Formula, Symmetry, Method, Mean imaginary part of the interband dielectric function from 800 to 2500 nm
Al3Ir2NiHf2Sc, Amm2, r2SCAN, 30